Calculated properties

Formula	Space group	Case	Theory	Remark	Result
wurtzite AlN	P63mc	H on N's site, charge -2, H relaxed off the site, like an interstitial beside a vacancy, no free-carrier scattering, 1e20 defects/cm³, 300 K, relaxation-time approximation	r2SCAN + T-matrix and Boltzmann transport	this method missed its lab check on dopants that give free carriers; the defect's scattering is probably a little low; its structure depends on the supercell's size	vibrational frequency below which modes carry 50% of the phonon heat flux 3.1 THz; phonon mean free path at 50% cumulative thermal conductivity 500 nm
YRe4Si2	P42/mnm	r2SCAN structure	PBEsol + Boltzmann transport with a constant relaxation time	the same calculation in r2SCAN missed its lab check on Hall coefficients for a constant mean free path; so anisotropic that a polycrystal's value can lie far from the mean	initial slope dρ_H/dB of the ordinary Hall resistivity for B ∥ a at 295 K (negative if electron-like) 0.768 ×10⁻¹⁰ m³/C; ordinary Hall coefficient R_0 in the low-field limit (T = 295 K, H ∥ c, negative for electrons) 0.242 ×10⁻¹⁰ m³/C; ordinary R_H at 295 K (low-field limit, directional average, negative if electron-like) 0.593 ×10⁻¹⁰ m³/C
AlH2F on Ru(0001)	-	-	detailed balance with unit sticking on optB88-vdW//rev-vdW-DF2	the same calculation in rev-vdW-DF2 missed its lab check on binding energies	common logarithm of the desorption rate coefficient k_des in s⁻¹ at 200 °C -18.4; common logarithm of the desorption rate coefficient k_des in s⁻¹ at 300 °C -12.3; common logarithm of the desorption rate coefficient k_des in s⁻¹ at 400 °C -8.1
amorphous In-Ga-Zn oxide (In:Ga:Zn = 2:2:1)	-	98 O atoms, defect-free, quenched sample 5	LAK on r2SCAN geometries	such values missed their lab check; a learned potential made the glass	¹⁷O C_Q magnitude averaged over all sites 3.47 MHz; ⟨abs(C_Q)⟩ of ¹⁷O over the 54 sites with 3 metal–O bonds each 4.33 MHz; ⟨abs(C_Q)⟩ of ¹⁷O over the 44 sites with 4 metal–O bonds each 2.42 MHz
clean (-111) surface of monoclinic HfO2	-	ordered monolayer of the alcohol C18H38O (R-OH → RO* + H*, R = octadecyl, H* on a surface anion)	r2SCAN+rVV10 on rev-vdW-DF2 geometries	not checked against measurements; a small difference, which magnifies errors; at one density or more, protons moved, so the layer isn't quite the equation's product	energy change per molecule added on taking the packing density from 2.29 to 4.58 per nm² (negative if energy is released) -2.8 eV
amorphous InGaZnO4 quenched at 270 K/ps	-	O atom (bonded to 2 In and 2 Zn; 2.57 Å from the defect) at an O vacancy (charge 0; the missing O was bonded to 1 In, 2 Ga and 1 Zn; nearest metals Ga at 1.5 Å, Zn at 1.7 Å, Ga at 2.4 Å, In at 2.5 Å and In at 3.5 Å)	DFT-r2SCAN	such values missed their lab check; a learned potential made the glass	¹⁷O QCC (C_Q) -1.66 MHz; η (EFG) 0.65
La5Ni2Al3	Cmcm	r2SCAN structure, axes b < c < a	r2SCAN+SOC + Boltzmann transport with a constant mean free path	the same calculation in r2SCAN missed its lab check; the mean Hall coefficient's sign depends on the scattering that is assumed	initial slope dρ_H/dB of the ordinary Hall resistivity for B ∥ a at 295 K (negative if electron-like) 4.59 ×10⁻¹⁰ m³/C; initial slope dρ_H/dB of the ordinary Hall resistivity for B ∥ b at 295 K (negative if electron-like) -1.65 ×10⁻¹⁰ m³/C; ordinary Hall coefficient R_0 in the low-field limit (T = 295 K, H ∥ c, negative for electrons) 3.93 ×10⁻¹⁰ m³/C; ordinary R_H at 295 K (low-field limit, directional average, negative if electron-like) 2.29 ×10⁻¹⁰ m³/C
gas-phase dissociative electron attachment e⁻ + HfCl3(OSiMe3) → HfCl3 + OSiMe3⁻	-	-	PBE0-D3(BJ)//ωB97X-D3(BJ)	not checked against measurements	thermochemical onset at 0 K 3.30 eV
unimolecular decomposition of SiCl2Br2(g) to SiClBr2(g) and Cl(g)	-	-	r2SCAN-D4//ωB97X-D3(BJ)	not checked against measurements	ΔE_diss(0 K) 4.41 eV
gas-phase dissociative ionization e⁻ + InF3(py) → InF2(py) + F⁺ + 2 e⁻	-	py: pyridine	B2GP-PLYP-D3(BJ)//ωB97X-D3(BJ)	not checked against measurements	thermochemical onset at 0 K 22.17 eV
α-aluminum(III) oxide	R-3c	Al-site vacancy (V_Al), charge +3, spin 2, about C1 symmetry, nucleus: Al with 6 O at 1.82 to 1.94 Å, 1.9 Å from the atom with the most spin	r2SCAN on HSE06 geometries	a lower, rearranged state exists; the state is in doubt; the ground state is unsure	²⁷Al C_Q -2.90 MHz; ∫(ρ↑ − ρ↓) dV over the atom's Voronoi cell -0.010 electrons
monoclinic gallium sesquioxide	-	Hf replacing Ga (Hf_Ga), octahedral Ga site, charge +1, no free-carrier scattering, 1e20 defects/cm³, averaged over directions	r2SCAN + T-matrix and Boltzmann transport	this method missed its lab check on dopants that give free carriers; the defect's scattering is probably a little low	κ_L (300 K, boundary MFP 20 nm) 5.38 W/(m K); κ_L (300 K, boundary MFP 100 nm) 8.16 W/(m K); κ_L (300 K, boundary MFP 1000 nm) 11.9 W/(m K)
silicon (001)-2x1 passivated with hydrogen except at the sites involved	-	reaction CH2CH(CH3)2* → H* + CH2C(CH3)2(g) (β-hydride elimination; the group's β H atom goes to the Si atom that bore the alkyl) at the two atoms of one dimer (Si-CH2CH(CH3)2 and Si-H), 2.36 nm² cell	transition-state theory on RPBE//r2SCAN+rVV10	not checked against measurements	decadic logarithm of the unimolecular rate constant in s⁻¹ for barrier crossing at 400 °C -7.5; decadic logarithm of the unimolecular rate constant in s⁻¹ for barrier crossing at 600 °C -2.7; decadic logarithm of the unimolecular rate constant in s⁻¹ for barrier crossing at 800 °C 0.4; decadic logarithm of the unimolecular rate constant in s⁻¹ for barrier crossing at 1000 °C 2.4
Hf0.5Zr0.5O2:La,Si (P21/c monoclinic), La on 6.25% and Si on 3.12% of cation sites, compensating vacancies on 1.56% of O sites	-	stress-free, one quasi-random Zr15Hf14La2SiO63 cell	HSE06 on r2SCAN+rVV10 geometries	not checked against measurements	ΔE vs. Pca2_1 -44.6 meV per formula unit
unsupported 8-cation-layer (110) slab cleaved from ferroelectric o-ZrO2 (Pca21)	-	polar axis c, with 3 × (O replaced by NH) on each face per 37 Å² cell	r2SCAN+rVV10	not checked against measurements; sensitive to the arrangement of H; the k-mesh can miss a band edge	electron affinity E_ea of the termination with the higher vacuum energy, using the bulk conduction band edge 1.67 eV; E_vac − E_CBM(bulk) at the face with the lower vacuum level 1.21 eV
dissociative ionization of gas-phase VO(NH2) by electron impact to give V(NH2)⁺ + O + 2e⁻	-	-	r2SCAN-D4//ωB97X-D3(BJ)	not checked against measurements	thermochemical onset at 0 K 13.03 eV
the fourth intermediate in the aqueous cleavage of the Si-N bond of Si(NH2)F2-N(SiH3)2 (a cluster model of silicon nitride) by water	-	3 further explicit waters, in pure water, associative path; at this point: adduct	B3LYP-D4/C-PCM	-	length of the Si–N bond to the leaving group 2.002 Å
germanium(IV) oxide	P42/mnm	shear displacement by [001] across the (010) plane, between atomic planes 0.49 Å apart	DFT-r2SCAN	not checked against measurements; the crystal came apart on this path, so it's no barrier to slip	unstable stacking fault energy γ_usf with in-plane relaxation also allowed 2280 mJ/m²; normalized displacement at the GSFE curve maximum, with sideways relaxation also allowed 0.5
fourth transition state in the aqueous cleavage of the Ge-O bond of GeF3-OSiH3 (a cluster model of SiGe's oxide) by F⁻	-	3 further explicit waters, etchant at 1 mol/L, associative path; at this point: Ge-O breaks	ωB97M-V/SMD//B3LYP-D4	-	Wiberg index of the scissile Ge–O bond to the leaving group 0.05; IAO charge on the central Ge atom 1.89 e; intrinsic atomic orbital (IAO) charge of the departing oxygen -0.92 e
thallium monotelluride	I4/mcm	r2SCAN structure	HSE06 + Boltzmann transport with a constant mean free path	the same calculation in r2SCAN missed its lab check; without dispersion, so weakly bound layers or chains may lie too far apart; so anisotropic that a polycrystal's value can lie far from the mean	1/(e·abs(mean R_H)) at 295 K 0.288 ×10²² cm⁻³; carrier Hall mobility normalised to a mean free path of 1 nm at 295 K 3.85 cm² V⁻¹ s⁻¹
a-In–Ga–Zn–O with cation ratio In:Ga:Zn = 10:1:1	-	O atom (bonded to 2 In, 1 Ga and 1 Zn at 1.83 to 2.33 Å), defect-free, quenched sample 2	DFT-r2SCAN	such values missed their lab check; a learned potential made the glass	¹⁷O QCC (C_Q) 3.42 MHz; η (EFG) 0.36
Al(N(CH3)2)Cl fragment adsorbed on the aluminum-terminated (110) surface of Al3Ta	-	-	rev-vdW-DF2	-	minimum bond length from adsorbed-species aluminum to surface tantalum 2.64 Å; minimum Al(ads)-Al(surf) bond distance 2.77 Å; minimum bond length from adsorbed-species nitrogen to surface aluminum 2.03 Å; length of the Al–N bond in the adsorbed state 1.95 Å; length of the C–N bond in the adsorbed state 1.48 Å; length of the Al–Cl bond in the adsorbed state 2.16 Å
adsorbate-free W(110)	-	F atom (bonded to 2 W of the surface; one of 2 alike) of reacted F2 (split into 2 × F (on W)), coverage 0.88 per nm²	r2SCAN on r2SCAN+rVV10 geometries	other products may be lower	ground-state partial charge on F from Bader analysis -0.72 e; Bader charge on F in the core-hole state, including the charge of the hole -0.06 e; Bader electron gain ΔN of the adsorbate in response to core ionization (overestimates the transferred charge) 0.36
near-interfacial V_O defect with one Cl atom added, a-Al2O3 on a-In3GaZn2O8	-	0.4 Å into the amorphous In3GaZn2O8 from interface 1	HISS	one site in one model; shallow levels aren't counted	q for E_VBM ≤ E_F ≤ E_CBM in a-In3GaZn2O8 1 e
α-AlF3(01-12) with one added AlF3 unit	-	reaction Al* + F* + HCOOH(g) → Al(HCOO)* + HF(g) at the added Al atom (originally bonded to 5 F), 1.92 nm² cell	rev-vdW-DF2//r2SCAN+rVV10	not checked against measurements; a state may be metastable	energy change on ligand uptake -0.20 eV
unsupported 5-cation-layer (111) slab cleaved from ferroelectric o-Hf0.5Zr0.5O2 (Pca21)	-	polar axis c, Hf and Zr in alternate planes, with 2 × (OH⁻ added on the positive face and H⁺ added on the negative face) per 45 Å² cell	r2SCAN+rVV10	not checked against measurements; includes the effect of the field from its faces' net charge; it may have no barrier to the lower form; only metastable	surface excess energy per unit area relative to the parent crystal and gaseous H2O at 0 K, averaged over both sides 0.957 J m-2; relative energy ΔE taking the bulk m-phase (P21/c) and isolated H2O at 0 K as zero 309.8 meV per cation; formation energy per pair of surface charges from the clean film and H2O (negative when energetically favoured) -1.998 eV; E − E_min (E_min: lowest energy found for this film) 6 meV per cation
gaseous Nb(OEt)⁻	-	quartet, anion of: ethoxoniobium	B2GP-PLYP-D3(BJ)//ωB97X-D3(BJ)	spin-contaminated	spin-state splitting E_sextet − E_quartet (no ZPE) 0.44 eV
aqueous cleavage of the Si-N bond of SiH2(NH2)-NHSiH3 (a cluster model of hydrogen-rich nitride or polysilazane) by F⁻	-	3 further explicit waters, etchant at 1 mol/L, associative path	LC-ωPBE-D3(BJ)/SMD//B3LYP-D4	this method missed its lab check	G_rel of the reactant complex (RC) at 25 °C, with the infinitely separated reactants set to zero 25.4 kJ mol⁻¹; Gibbs free energy of the first transition state (Si-F bond formation) relative to the separated reactants at 25 °C 51.0 kJ mol⁻¹; relative Gibbs energy of intermediate 1 (adduct, 25 °C, separated reactants = 0) 40.6 kJ mol⁻¹; free energy of the hydrogen-transfer transition state TS2 with respect to the isolated reactants at 25 °C 49.8 kJ mol⁻¹; ΔG(separated reactants → adduct Int2) at 25 °C 33.2 kJ mol⁻¹; free energy of the Si–O bond-forming transition state TS3 relative to the isolated reactants at 25 °C 76.6 kJ mol⁻¹
3-cation-layer brookite TiO2(210) slab in vacuum	-	indexed on a 9.2 × 5.4 × 5.1 Å cell, bare	one-shot HSE06 on r2SCAN+rVV10 orbitals and geometries	not checked against measurements; one-shot gaps come out too wide in this compound; the k-mesh can miss a band edge	electron affinity E_vac − E_C (bulk E_C, avg. of both faces) 3.98 eV
gas-phase reaction Mo(MeCp)(CO)2(NO) + SiH(NH2)3 → MoH(CO)2(NO) + Si(NH2)3(cyclo[C(CH3)CHCHCHCH])	-	second reactant: a molecular model of a hydride on nitride; surface modeled: silicon nitride	ωB97X-D3(BJ)	another of the model's groups binds in the highest saddle, which may lie too low	entropy of activation at 298 K and 1 bar (singlet pathway, from separated reactants) -217.8 J/(mol K); zero-point energy correction to the activation enthalpy from separated reactants (singlet pathway) 8.2 kJ mol⁻¹
PtSe2 on HfS2 (antiparallel heterobilayer, AbC AcB stacking)	-	sites lettered from the bottom, anions in capitals, strained to a common lattice	r2SCAN+rVV10	not checked against measurements	valence band maximum at 0.16 of the way from Γ to M relative to the upper vacuum level -5.888 eV; VBM weight on layer 1 from the bottom 0.00 %; VBM weight on layer 2 from the bottom 100 %; CBM energy at the M point referenced to the top-surface vacuum level -5.109 eV; CBM weight on layer 1 from the bottom 99 %; CBM weight on layer 2 from the bottom 1 %
aqueous-phase reaction of two molecules of HF with the low-k SiCOH model cluster Si(OSiH3)2(CH3)–OSiH3 that breaks the Si–O bond	-	3 further explicit waters, etchant at 1 mol/L, its parts already together, direct path with no adduct	PBE0-D3(BJ)/SMD//B3LYP-D4	this method missed its lab check	largest free energy barrier at 25 °C measured from the reactants or any preceding minimum 79.5 kJ mol⁻¹; per-bond log10 TST rate (rate in s⁻¹) for 1 M preassociated etchant at T = 25 °C -1.1